Computed values

compound & space group & system & functional & remark & result \\
\hline
wurtzite AlN & - & Zn–Zn complex (Zn_{Al}–Zn_{Al}), charge +1, spin 3/2, about Cs symmetry, nucleus: N with 2 Al at 1.86 to 1.92 Å and 2 Zn at 1.99 Å, 3.27 Å from the atom with the most spin & HSE & - & ¹⁴N Fermi contact hyperfine constant 4.94 MHz; ¹⁴N anisotropic hyperfine constant b (A∥ = a + 2b) 7.27 MHz; ¹⁴N nuclear quadrupole coupling constant 4.23 MHz; asymmetry of the EFG tensor 0.33; atomic spin population (Voronoi partitioning) 0.542 electrons; PAW-sphere s spin population of the atom 0.013 electrons \\
hexagonal BN & - & B–Al complex (B_{N}–Al_{B}), at the measured lattice, charge +3, spin 1/2, about Cs symmetry, nucleus: N with 3 B at 1.52 Å and 1 Al at 1.98 Å, 4.0 Å from the atom with the most spin & DD-PBE0 on HSE06 geometries & - & ¹⁴N Fermi contact hyperfine constant 10.1 MHz; ¹⁴N anisotropic hyperfine constant b (A∥ = a + 2b) 1.08 MHz; ¹⁴N nuclear quadrupole coupling constant 0.51 MHz; atomic spin population (Voronoi partitioning) 0.020 electrons \\
beta-Si3N4 & - & Si–Si complex (Si_{N}–Si_{N}), charge -1, spin 1/2, on the N site with 3 Si at a mean 1.73 Å and the N site with 3 Si at a mean 1.73 Å, about C1 symmetry, nucleus: N with 3 Si at 1.69 to 1.77 Å, 1.77 Å from the atom with the most spin & r2SCAN on HSE06 geometries & this charge is never the stable one; in a test radical the isotropic part was over 25% off the all-electron value & ¹⁴N Fermi contact hyperfine constant 42.1 MHz; ¹⁴N anisotropic hyperfine constant b (A∥ = a + 2b) 5.55 MHz \\
wurtzite GaN & No. 186 & F–In complex (F_{i}–In_{Ga}), charge 0, spin 1/2, about C1 symmetry, nucleus: N with 3 Ga at 1.90 to 1.99 Å and 1 F at 2.19 Å, with the most spin & HSE & this charge is never the stable one & ¹⁴N Fermi contact hyperfine constant 32.9 MHz; ¹⁴N anisotropic hyperfine constant b (A∥ = a + 2b) 39.9 MHz; ¹⁴N nuclear quadrupole coupling constant 4.19 MHz; asymmetry of the EFG tensor 0.21; atomic spin population (Voronoi partitioning) 0.843 electrons; PAW-sphere s spin population of the atom 0.022 electrons \\